Simulation summary

formula & system & theory & remark & result \\
\hline
gas-phase ion-pair formation e⁻ + Se(NEt2)(OH) → Se(NEt2)⁺ + OH⁻ + e⁻ & - & CCSD(T)//ωB97X-D3(BJ) & not checked against measurements & thermochemical onset at 0 K 8.22 eV \\
beta-Ga$_2$O$_3$ & Tc substituting for Ga, charge +2, spin 1, on the Ga site with 6 O at a mean 2.00 Å, about C1 symmetry, nucleus: O with 2 Ga at 1.87 to 2.02 Å and 1 Tc at 1.95 Å, 1.95 Å from the atom with the most spin & r²SCAN on HSE06 geometries & - & ¹⁷O quadrupolar coupling constant C$_Q$ 4.55 MHz; spin-up minus spin-down electron count in the atom's Voronoi cell 0.143 electrons \\
SiO$_2$(101) (α-cristobalite, 4.9 single silanols/nm²) & band of the O-H stretch of weakly hydrogen-bonded OH bonded to Si (one mode per cell) at the reacting site after the step Ga-O-H* + HfCl4 → Ga-O-HfCl3* + HCl (earlier: GaMe3 binds at O-H and loses Me as CH4, then H2O replaces the grafted group's Me with OH, releasing CH4 (twice)), 1.6 nm² cell & DFT-PBEsol & another conformer than in r2SCAN+rVV10; the product may have lower forms & mean internuclear distance r of the bonds taking part in the stretch 0.986 Å \\
reactant complex of the gas-phase ligand exchange Ru(acac)2(CO)2 + Al(CH3)3 → Ru(acac)(CH3)(CO)2 + Al(acac)(CH3)2 & singlet; acac: acetylacetonate & ωB97M-V//ωB97X-D3(BJ) & not checked against measurements & H$_{rel}$ (298 K, separated reactants as zero) -79.6 kJ mol⁻¹ \\